DFT results

Task: estimate the DFT (r2SCAN) result for Ca₂Rh₅AlP₂ (P4/mbm).
Answer: average QTAIM charge of Ca 1.34 e, average QTAIM charge of Rh -0.69 e, average QTAIM charge of Al 1.29 e and average QTAIM charge of P -0.26 e

Task: estimate the r2SCAN+U result for Cs3SrPu2O9 (Cm).
Answer: average QTAIM charge of Cs 0.85 e, average QTAIM charge of Sr 1.65 e, average QTAIM charge of Pu 2.68 e and average QTAIM charge of O -1.06 e

Q: What does DFT (r2SCAN) give for YZr3Ir2 (Pmc21)?
A: The average QTAIM charge of Y is 1.55 e, the average QTAIM charge of Zr is 1.42 e and the average QTAIM charge of Ir is -2.90 e.

Q: What does DFT (r2SCAN) give for VW₄Mo (P3̄m1)?
A: The average QTAIM charge of V is 0.87 e, the average QTAIM charge of W is -0.22 e and the average QTAIM charge of Mo is 0.02 e.

Task: estimate the DFT (r2SCAN) result for Ba₃Bi₄O₁₂ (Im3̄m).
Answer: average QTAIM charge of Ba 1.61 e, average QTAIM charge of Bi 2.44 e and average QTAIM charge of O -1.22 e

Task: estimate the DFT (r2SCAN) result for CaMgPd₄Sn₂ (R3̄m).
Answer: average QTAIM charge of Ca 1.38 e, average QTAIM charge of Mg 1.62 e, average QTAIM charge of Pd -0.88 e and average QTAIM charge of Sn 0.26 e

Task: estimate the DFT (r2SCAN) result for Li2V2O3(PO4)2 (P21212).
Answer: average QTAIM charge of Li 0.91 e, average QTAIM charge of V 2.35 e, average QTAIM charge of P 3.89 e and average QTAIM charge of O -1.30 e

Q: What does DFT (r2SCAN) give for La4YC10 (Fmmm)?
A: The average QTAIM charge of La is 1.84 e, the average QTAIM charge of Y is 2.00 e and the average QTAIM charge of C is -0.93 e.

Q: What does DFT (r2SCAN) give for CeMnH₅ (Cmcm)?
A: The average QTAIM charge of Ce is 1.85 e, the average QTAIM charge of Mn is 0.69 e and the average QTAIM charge of H is -0.51 e.

Q: What does DFT (r2SCAN) give for UMnAl₂ (Cmcm)?
A: The average QTAIM charge of U is 0.73 e, the average QTAIM charge of Mn is -1.70 e and the average QTAIM charge of Al is 0.48 e.

Q: What does r2SCAN+rVV10 give for La₆SbAs₂S₃ (C2/m)?
A: The average QTAIM charge of La is 1.62 e, the average QTAIM charge of Sb is -1.63 e, the average QTAIM charge of As is -1.77 e and the average QTAIM charge of S is -1.51 e.

Task: estimate the DFT (r2SCAN) result for elpasolite Cs₂KLuF₆.
Answer: average QTAIM charge of Cs 0.92 e, average QTAIM charge of K 0.89 e, average QTAIM charge of Lu 2.32 e and average QTAIM charge of F -0.84 e